We ran PBEsol on HSE06 geometries on the complex formed by a lithium-on-aluminum substitution and a lithium-on-aluminum substitution in Al1 N1 (charge -1, spin 1/2, about C1 symmetry, nucleus: N with 1 N at 1.40 Å, 2 Al at 1.93 to 1.94 Å and 1 Li at 2.03 Å, 1.4 Å from the atom with the most spin) (remark: the ground state is unsure; the sign means little, as η is near 1) and found that its quadrupole coupling eQVzz/h of ¹⁴N is -4.00 MHz.

We ran r2SCAN on HSE06 geometries on the complex formed by a nitrogen-on-oxygen substitution and a calcium-on-hafnium substitution in m-HfO₂ (charge +2, spin 1/2, on the O site with 3 Hf at a mean 2.08 Å, about C1 symmetry, nucleus: N with 2 O at 1.35 to 1.36 Å, 2 Hf at 2.38 to 2.60 Å and 1 Ca at 2.49 Å, part of the defect and with the most spin) and found that its quadrupole coupling eQVzz/h of ¹⁴N is 4.99 MHz and its net spin on the atom (in its Voronoi cell) is 0.607 electrons.

We ran r2SCAN on HSE06 geometries on B on Si's site next to N on O's site in Si2N2O (Cmc21) (charge 0, spin 1, about C1 symmetry, nucleus: N with 1 B at 1.55 Å and 2 Si at 1.72 to 1.73 Å, 2.53 Å from the atom with the most spin) and found that its quadrupole coupling eQVzz/h of ¹⁴N is -1.92 MHz and its net spin on the atom (in its Voronoi cell) is 0.075 electrons.

We ran r2SCAN on HSE06 geometries on the complex formed by a vacancy on the boron sublattice and an oxygen-on-nitrogen substitution in B1 N1 (F4̄3m) (charge +1, spin 3/2, about C3v symmetry, nucleus: N with 3 B at 1.53 Å, with the most spin, mean of 3 alike) (remark: a state with opposed spins is lower; not HSE06's ground state) and found that its quadrupole coupling eQVzz/h of ¹⁴N is 2.94 MHz and its net spin on the atom (in its Voronoi cell) is 0.708 electrons.

We ran r2SCAN on HSE06 geometries on the complex formed by a zinc-on-gallium substitution and a magnesium-on-gallium substitution in Ga1 N1 (charge 0, spin 1, about Cs symmetry, nucleus: N with 2 Ga at 1.92 Å, 1 Zn at 2.08 Å and 1 Mg at 2.09 Å, with the most spin) (remark: probably depends on the cell's size) and found that its quadrupole coupling eQVzz/h of ¹⁴N is 2.75 MHz and its net spin on the atom (in its Voronoi cell) is 0.495 electrons.

We ran r2SCAN on HSE06 geometries on the complex formed by an oxygen-on-nitrogen substitution and a hafnium-on-silicon substitution in beta-Si₃N₄ (P6₃/m) (charge 0, spin 1/2, on the N site with 3 Si at a mean 1.73 Å, about Cs symmetry, nucleus: N with 3 Si at 1.73 to 1.75 Å, 3.21 Å from the atom with the most spin) (remark: this charge is never the stable one) and found that its quadrupole coupling eQVzz/h of ¹⁴N is -2.10 MHz and its net spin on the atom (in its Voronoi cell) is 0.047 electrons.